Simulation summary

Formula & Space group & Method & Formation energy [eV atom⁻¹] \\
\hline
Na$_{14}$Al$_4$O$_{13}$ & P2$_1$/c & r²SCAN & -2.16 \\
Eu(BF$_4$)Cl & Pmn2$_1$ & r²SCAN & -3.29 \\